Simulation summary

With r²SCAN, we obtain for the (0001) rhombohedral Mo6Fe7 surface [R-3m, no. 166] (top layer 3 Fe, then Mo) a work function Φ of 4.73 eV.

With r²SCAN, we obtain for the (110) monoclinic Y4Fe3B6 surface [C2/m, no. 12] (top layer a half layer of Y, then Y, 2 B and Fe) a work function Φ of 2.72 eV.

Calculations on the (100) tetragonal V3S surface [I-42m, no. 121] (top layer 2 V, then V2S2) with r²SCAN yield a work function Φ of 3.51 eV.

Calculations on the (10-10) hexagonal TmCo4B surface [P6/mmm, no. 191] (top layer Tm2Co2, then CoB) with r²SCAN yield a work function Φ of 3.80 eV.